Computed values

DFT-HSE06 gives BaSc2Se4 in Pnma a theoretical E$_{g}$ (direct) of 1.75 eV and a theoretical energy gap including spin-orbit interaction of 1.65 eV. DFT-r2SCAN gives La$_{2}$ZnSn$_{2}$ in C2/m an ε″ (interband, 0.5 eV) of 29, an ε″ (interband, 0.75 eV) of 35, an ε″ (interband, 1 eV) of 22, an ε″ (interband, 1.25 eV) of 21, an ε″ (interband, 1.5 eV) of 21 and an ε″ (interband, 2 eV) of 21. r2SCAN+rVV10 gives C$_{9}$H$_{8}$N$_{2}$S in P4$_{3}$ a number of electrons in occupied 2p states per C atom of 2.8, a centroid of the occupied C 2p PDOS (E$_{VBM}$ = 0) of -5.33 eV, a number of electrons in occupied 1s states per H atom of 0.6, a centroid of the occupied H 1s PDOS (E$_{VBM}$ = 0) of -6.89 eV, a number of electrons in occupied 2p states per N atom of 3.9 and a centroid of the occupied N 2p PDOS (E$_{VBM}$ = 0) of -5.37 eV. DFT-r2SCAN gives Mg$_{2}$AgAu$_{4}$Al in R-3m a d$_{NN}$(Au–Al) of 2.63 Å, a d$_{NN}$(Mg–Au) of 2.72 Å and a d$_{NN}$(Ag–Au) of 2.87 Å. r2SCAN+U+rVV10 gives Cs$_{2}$TiBr$_{4}$ in I4/mmm a net spin moment of 0.00 μB/atom. r2SCAN+rVV10 predicts that Ba$_{6}$BiP$_{3}$ in P2$_{1}$/m has a m*$_{h}$,b of 0.20 m_e, a hole effective mass m$_{h}$* at 13° from the (001) normal of 2.5 m_e and a m$_{h}$* (13° from a) of 4.3 m_e. DFT-r2SCAN predicts that BaRhIrCu in R3m has an ε″ (interband, 3 eV) of 14 and an ε″ (interband, 5 eV) of 5.5. DFT-r2SCAN predicts that the 193Ir Mössbauer spectrum of CrRh6Ir in P4/mmm has an Ir isomer shift relative to Ir metal of 0.77 mm/s. r2SCAN+rVV10 predicts that Ba$_{5}$As$_{2}$OS in Cmc2$_{1}$ has a density of states effective mass for electrons of 0.50 m_e, a 300 K effective density of conduction-band states N$_{C}$ of 8.9e+18 per cm³, a gap to the next-higher conduction band of 0.43 eV, a hole effective mass m$_{h}$* of 0.41 m_e, a density of states effective mass of holes of 0.57 m_e and an effective DOS N$_{v}$ (T = 300 K) of 1.1e+19 per cm³. r2SCAN+rVV10 gives La$_{5}$IrS$_{4}$ in I4/mmm a bulk modulus of 83 GPa. DFT-r2SCAN gives ScAg6Zn8 in R-3 an intraband plasma frequency of 4.79 eV, a root-mean-square Fermi velocity of 6.91 ×10⁵ m/s, a product of electrical resistivity ρ and carrier mean free path λ of 16.0 ×10⁻¹⁶ Ω m², an ω$_{p}$,min of 4.36 eV, a largest principal plasma frequency of 5.55 eV and a resistivity–mean free path product along the best axis of 12.5 ×10⁻¹⁶ Ω m². DFT-r2SCAN predicts that Sc$_{4}$PdCu$_{2}$In in R-3m has an ε″ (interband, 0.5 eV) of 59, an ε″ (interband, 0.75 eV) of 30, an ε″ (interband, 1 eV) of 18, an ε″ (interband, 1.25 eV) of 13, an ε″ (interband, 1.5 eV) of 11 and an ε″ (interband, 2 eV) of 10. r2SCAN+U+rVV10 shifted to the HSE06 gap gives MnIn$_{6}$Cl$_{8}$ in R-3 a direct absorption onset at α = 1 μm⁻¹ of 3.14 eV, a theoretical onset–gap separation (E$_{onset}$ − E$_{gap}$) of 0.02 eV, a direct absorption onset at α = 10 μm⁻¹ of 3.18 eV, a direct absorption coefficient at 589 nm of 0.00 per μm and an ideal PCE at 0.5 μm absorber thickness (direct transitions only) of 3.1 %. DFT-r2SCAN gives NbCoNiPt in Pmmm a 4d-projected local density of states at the Fermi level per eV per niobium atom of 0.50, a 3d-projected local density of states at the Fermi level per eV per cobalt atom of 0.26, a 3d-projected local density of states at the Fermi level per eV per nickel atom of 0.22 and a 5d-projected local density of states at the Fermi level per eV per platinum atom of 0.12. DFT-r2SCAN gives Sr$_{2}$Pt$_{3}$AgGa$_{4}$ in P-4m2 a reflectance at 450 nm of 61 %, a reflectance at 550 nm of 61 %, a reflectance at 633 nm of 65 % and a reflectance at 650 nm of 65 %. r2SCAN+rVV10 predicts that CuPuGeTe$_{3}$ in P2$_{1}$/m has a Pu spin moment magnitude (with SOC) of 4.86 μ_B. DFT-r2SCAN gives Ba$_{2}$PdPt$_{3}$Ga$_{4}$ in P-4m2 a d$_{NN}$(Pd–Ga) of 2.56 Å, a d$_{NN}$(Pt–Ga) of 2.56 Å and a d$_{NN}$(Ba–Pd) of 3.40 Å. DFT-r2SCAN gives Y$_{2}$AuSi$_{3}$ in Fmmm a stiffness coefficient c$_{44}$ of 63.0 GPa, a stiffness coefficient c$_{55}$ of 75.2 GPa and a stiffness coefficient c$_{66}$ of 58.3 GPa. DFT-r2SCAN gives SrAg$_{2}$Zn$_{9}$ in R-3m a formation energy of -0.13 eV/atom. r2SCAN+rVV10 predicts that KAgTiTe$_{3}$ in P2$_{1}$/m has a main component V$_{zz}$ of the EFG tensor at K of -0.53 ×10²¹ V/m², an asymmetry parameter of the electric field gradient at K of 0.44, a magnitude of e²qQ/h at the K site of 0.778 MHz, a highest NQR transition frequency for K of 0.402 MHz, a main component V$_{zz}$ of the EFG tensor at Ag of -0.76 ×10²¹ V/m² and an asymmetry parameter of the electric field gradient at Ag of 0.66. r2SCAN+U+rVV10 predicts that Mn3In2Cl8 in C2/m has a net spin moment of 0.00 μB/atom. DFT-r2SCAN gives Li8Nb2O9 in P-1 a number of electrons in occupied 4d states per Nb atom of 2.6, a centroid of the occupied Nb 4d PDOS (E$_{VBM}$ = 0) of -3.38 eV, a number of electrons in occupied 2p states per O atom of 5.1 and a centroid of the occupied O 2p PDOS (E$_{VBM}$ = 0) of -1.79 eV. r2SCAN+rVV10 predicts that Cs$_{2}$HgOH in P2$_{1}$/m has an average volume per atom of 32.1 Å³/atom. r2SCAN+rVV10 gives ordered W$_{0.5}$Mo$_{0.5}$SeS in P3m1 a hole effective mass in the ab plane of 0.72 m_e and a c-axis hole effective mass of 4.8 m_e.